Calculated properties

| formula | symmetry | system | method | remark | ⁶⁹Ga quadrupole coupling constant [MHz] | net unpaired spin inside the atomic Voronoi polyhedron [electrons] |
|---|---|---|---|---|---|---|
| gallium mononitride | - | Li_Ga-Fe_Ga associate, charge +1, spin 3, about Cs symmetry, nucleus: Ga with 4 N at 1.93 to 1.95 Å, 5.57 Å from the atom with the most spin, mean of 2 alike | PBEsol on HSE06 geometries | may be spin-contaminated; not a gapped ground state in this method | 9.34 | -0.002 |
| beta-gallium sesquioxide | C2/m, monoclinic | K_Ga, charge +2, spin 2, on the Ga site with 4 O at a mean 1.84 Å, about C1 symmetry, nucleus: Ga with 6 O at 1.87 to 2.10 Å, 5.26 Å from the atom with the most spin | r2SCAN on HSE06 geometries | a lower, rearranged state exists; the ground state is unsure | -20.0 | -0.008 |